First-principles data

| Compound | Symmetry | System | Method | Lattice parameter a [Å] | Lattice parameter c [Å] | Volumetric mass density [g/cm^3] | Mean nearest-neighbor separation [Å] | Shortest Te–neighbor distance in the first coordination shell [Å] | First-shell Te bond distance (max.) [Å] | expt. |
|---|---|---|---|---|---|---|---|---|---|---|
| GeAs2Te4 | R-3m, #166 | under biaxial strain of +1% in the (0001) plane | r2SCAN+rVV10 | 4.130 | 39.85 | 6.202 | 2.887 | 2.843 | 3.011 | unstrained GeAs2Te4 (trigonal, R-3m): a = 4.083, c = 40.38 Å, density 6.26 g/cm³ (X-ray density) |